First-principles data

The ledge along [1-10] on the (110)-oriented surface of intermetallic NiAl [Pm-3m] (unreconstructed single-layer step, vicinal (3 3 -1) surface, terrace width 8.6 Å, most stable edge termination in PBEsol at mid-range chemical potentials, lowest-coordinated atom 7-fold Al, excess of 0.5 Al atoms per period relative to bulk plus terraces) was studied in r2SCAN+rVV10 on rescaled PBEsol geometries (remark: this method missed its lab check), where its step formation energy per period (chemical potentials midway between the pure elements' limits) equals 501 meV, its step formation energy per length (chemical potentials midway between the pure elements' limits) equals 123.9 meV/Å, its step formation energy per period (Ni-rich, at pure Ni's chemical potential) equals 845 meV and its step formation energy per period (Al-rich, at pure Al's chemical potential) equals 156 meV.